Computed values

LAK on r²SCAN geometries run on a-InGaZnO₄, Ga atom (bonded to 4 O; 2.59 Å from the defect) at an O vacancy (charge +2; the missing O was bonded to 1 Ga and 2 Zn; nearest metals Zn at 2.0 Å, Zn at 2.0 Å, Ga at 2.6 Å, Ga at 2.9 Å and In at 3.7 Å) (remark: such values missed their lab check; a learned potential made the glass; includes a lasting rearrangement of the glass) finished: ⁷¹Ga quadrupolar coupling constant C_Q = 12.6 MHz